At the r2SCAN on HSE06 geometries level, a nitrogen–boron divacancy in BN (boron nitride) (space group #216) (charge +1, spin 1/2, about Cs symmetry, nucleus: B with 4 N at 1.50 to 1.60 Å, 3.04 Å from the atom with the most spin, mean of 2 alike) (remark: in a test radical the isotropic part was over 25% off the all-electron value) shows an a_iso(¹¹B) of -4.51 MHz and a b(¹¹B) (A∥ = a + 2b) of 0.66 MHz.
At the DD-PBE0 on HSE06 geometries level, the complex formed by C on the Si site and B on the Si site in α-quartz silica (space group #154) (charge 0, spin 1/2, about C1 symmetry, nucleus: B with 3 O at 1.36 to 1.37 Å, part of the defect, 3.97 Å from the atom with the most spin) shows an a_iso(¹¹B) of 0.00 MHz, a b(¹¹B) (A∥ = a + 2b) of 0.37 MHz, a boron-11 quadrupole coupling constant (QCC) of 3.52 MHz and a net spin within the atom's Voronoi cell of 0.000 electrons.
At the HSE level, B on Si's site in 4H-SiC (space group P63mc) (4H polytype, charge 0, spin 1/2, on the hexagonal site of Si, about Cs symmetry, nucleus: B with 3 C at 1.65 to 1.66 Å, part of the defect, 2.41 Å from the atom with the most spin) (remark: in a test radical the isotropic part was over 25% off the all-electron value) shows an a_iso(¹¹B) of -3.15 MHz and a b(¹¹B) (A∥ = a + 2b) of 2.08 MHz.